Calculated properties

Calculations on the reaction MoO2Br2* → MoO2Br* + Br* on Mo(110) precovered with 7.1 NH per nm² (1.12 nm² cell) with RPBE//rev-vdW-DF2 (remark: the layer has a lower arrangement that the search missed; the layer rearranges into a higher form than its reference, and a lower one may exist; the search may have missed a lower arrangement of the layer) yield an E_a,app (from the gas-phase reactant) of -1.65 eV and a transition-state energy relative to that on the clean surface, both referenced to the gas phase of 1.42 eV. With r²SCAN+rVV10//rev-vdW-DF2, we obtain for the reaction O2* → 2 O* on Ru(0001) precovered with 1.3 chd per nm² (1.59 nm² cell, chd: 1,3-cyclohexadiene) (remark: the same calculation in rev-vdW-DF2 missed its lab check on clean surfaces' barriers; the search may have missed a lower arrangement of the layer; any barrier to entering the layer is left out; the saddle is mainly another motion than the bond's breaking) an E_a,app (from the gas-phase reactant) of -2.31 eV. Calculations on the reaction HCN* → CH* + N* on Rh(111) precovered with 2.0 CN per nm² (1.01 nm² cell) with optB88-vdW//rev-vdW-DF2 (remark: the same calculation in rev-vdW-DF2 missed its lab check on clean surfaces' barriers; any barrier to entering the layer is left out) yield an E_a,app (from the gas-phase reactant) of -0.43 eV.